1. β-ZrF4(100) decorated with a single ZrF4 unit, ligand transfer F* + Si(CH3)4 → CH3* + SiF(CH3)3, which hands CH3 to the added Zr atom (originally bonded to 6 F), 1.54 nm^2 surface supercell: r2SCAN+rVV10 product-state length of the new C-Zr bond 2.18 angstrom
2. O vacancy capturing one H in amorphous In-W-O (In:W = 14:1), q = +1, H–In = 1.88 and 1.91 Å, nearest O at 2.39 Å from H: r2SCAN (remark: a learned potential made the glass; this method's wavenumbers just missed their lab check) largest harmonic wavenumber of the hydrogen vibrations 1438 1/cm, net Bader charge of H -0.44 e
3. polar orthorhombic (Pca21) Hf0.5Zr0.5O2 with Zn on 3.12% of the cation sites and compensating vacancies on 1.56% of the O sites, single-domain (111) epitaxial film at +2% in-plane biaxial strain, single Zr16Hf15ZnO63 SQS, 1 ∥ long axis, 3 ∥ polarization defined relative to the fluorite phase: LDA (remark: not checked against measurements) clamped-film piezoelectric coefficient d33,f along the film normal 2.00 pm/V
4. bare GaAs(110), etch step *GaBr + HBr(g) → *GaBr-Br + H (on 1 As), where Br is shared with Ga (HBr splitting its H-Br bond; once the site has reacted with 1 HBr), 1.35 nm² cell: HSE06-D3(BJ)//r2SCAN+rVV10 (remark: its k-points omit Γ, so the gap may be too wide) calculated gap between the highest occupied and lowest unoccupied levels of the thin slab before reaction, including surface states 2.05 eV, E_HOMO − E_vac of the slab before reaction -5.94 eV, slab LUMO energy vs. vacuum before the reaction step -3.89 eV, calculated thin-slab band gap including surface states with the products adsorbed 2.01 eV
5. otherwise H-terminated InN(0001), reaction GaCl3(g) + NH2* → NH(GaCl2)* + HCl(g) (exchange with a surface group; the two bonds swap partners) at a surface In atom, 0.75 ML H coverage, H on an adjacent In, 1.30 nm² surface cell: r2SCAN+rVV10 (remark: not checked against measurements; other bonds change too; the surface rearranged as it relaxed) net reaction energy including product desorption, from separated reactants to separated products -0.23 eV, reaction energy excluding product desorption (separated reactants to adsorbed products) -0.47 eV, energy required to desorb the gaseous product 0.24 eV
6. Sb_Sn-doped Zn2SnO4 (P4122) at 25% site fraction, 3.1×10²¹ Sb/cm³, non-SOC calculation, ordered array of neutral impurities, host at its undoped r2SCAN lattice constants: LAK on r2SCAN geometries (remark: not checked against measurements) ε_F − ε_c 1.776 eV
7. gas-phase dissociative ionization e⁻ + ScCp2H → ScCp2⁺ + H + 2 e⁻: PBE0-D3(BJ)//ωB97X-D3(BJ) (remark: not checked against measurements) E_th (thermochemical, 0 K) 7.88 eV
8. Pd_5 cluster adsorbed on Ir(111), most stable three-dimensional or standing geometry: r2SCAN+rVV10 minimum Pd-Pd interatomic distance in the cluster 2.62 angstrom, nearest-neighbour distance to surface Ir 2.57 angstrom, Bader charge transfer from the cluster to the support (positive when the cluster loses electrons) 0.04 e, Hirshfeld net spin population N↑ − N↓ of the cluster 0.0 Bohr magnetons, adhesion energy relative to the free cluster frozen in its supported geometry (positive = bound) 10.95 eV
9. extra germanium atom in organosilicate glass (SiCOH) with one methyl group per three Si, q = +1 e, Fermi level in mid-gap, arithmetic mean over the global-minimum sites of the cells: r2SCAN+rVV10 on r2SCAN geometries (remark: not checked against measurements; the glass is a bond-switching model) heat of solution relative to bulk Ge 3.09 eV, solution energy (atomic Ge reference) -0.97 eV
10. 4H-SiC, complex of antisite Si on the C sublattice and antisite Si on the C sublattice, 4H polytype, charge +1, spin 1/2, on the hexagonal site of C and the hexagonal site of C, about Cs symmetry, nucleus: C with 4 Si at 1.81 to 1.92 Å, 3.21 Å from the atom with the most spin: HSE06 A_iso(¹³C) 1.04 MHz, anisotropic ¹³C HFC A_aniso (A∥ = A_iso + 2A_aniso) 2.68 MHz, net spin within the atom's Voronoi cell 0.021 electrons, local s-channel spin population (PAW-sphere projection) 0.001 electrons, N_p↑ − N_p↓ in the atom's PAW sphere 0.012 electrons
11. bare InP(110) surface, S atom (in F3S, which has no bond to the surface; bonded to 3 F) of reacted SF6 (split into F3S (with no bond to the surface), 2 × F (on In) and F (on P)), 0.68 nm⁻² coverage: PBEsol ΔSCF on r2SCAN+rVV10 geometries (remark: not checked against measurements; other products may be lower; less sure, as electrons probably drifted into a level that the hole pulls down; a charge-transfer final state, so the main line may lie higher) XPS chemical shift of S 2p3/2 vs. S bonded to 6 F in SF6(g) -5.47 eV
12. In3AlAs4 [P-43m], interstitial Li, an ordered alloy, in the growth that favours it most, with chemical potentials relative to the elements of -0.92 eV for Li: r2SCAN+rVV10 with HSE06 band edges (remark: a lower state may be missing; not checked against measurements) formation energy (charge +1, Fermi level at VBM) -0.61 eV, defect formation energy at mid-gap -0.09 eV
13. reaction SiH3Cl* → SiH3* + Cl* on Ni-terminated δ-Ni2Si(100) (axes b < a < c) precovered with 5.7 CO per nm², cell cross-section 1.05 nm^2: harmonic transition-state theory on RPBE//rev-vdW-DF2 (remark: the layer rearranges into a higher form than its reference, and a lower one may exist; it may split as it lands; the barrier may be too high, as the path starts above the reactants' lowest state; no saddle was found on the path) log10(k_f/s⁻¹) at 200 °C -0.2, log10(k_f/s⁻¹) at 300 °C 2.2, log10(k_f/s⁻¹) at 400 °C 3.9
14. amorphous multicomponent oxide with In, Ga and Zn cations in a mole ratio of 3:1:1, metal with a share of the trapped electrons at interstitial H (charge -1; with two electrons trapped on metals): LAK ΔSCF on r2SCAN geometries (remark: not checked against measurements; a learned potential made the glass; without the cell's charged background, about 0.2 eV higher per unit of positive charge; most sites may ionize in a larger cell; some sites aren't minima in HSE06; some sites include a lasting rearrangement of the glass; most sites are probably less stable than at charge +1) Zn 2p ⟨ΔE_b⟩ over 8 Zn sites (zero at the mean Zn binding energy of the film without defects) -0.07 eV, ΔE_B(Zn 2p) relative to the Zn average in the defect-free film (minimum of 8 Zn sites) -0.45 eV, Zn 2p binding energy minus its mean over Zn atoms in the defect-free film, highest of 8 sites where the atom in question is Zn 0.24 eV
15. hexagonal WC [P-6m2], Cl interstitial, lowest-energy site, Cl kicks out C and occupies its site, Cl coordinated by 6 W and 9 C, host C displaced off-lattice, Cl referenced to gas-phase Cl2: r2SCAN (remark: not checked against measurements; the small cell strains the interstitial, raising its energy) solution energy without ZPE correction 8.57 eV, solution energy E_sol including zero-point energy 8.63 eV
16. cubic Cu [Fm-3m], (111) cleavage through a layer of substitutional V on Cu sites, vanadium sheet concentration 4.52/nm², equivalent to 1 in every 4 primitive planar cells, neutral supercell, split at an interlayer distance of 2.06 Å: r2SCAN (remark: not checked against measurements; the guest has several magnetic states, and may not be in the lowest) change in peak cohesive stress (σ_max − σ_max,pure)/σ_max,pure 3.9 %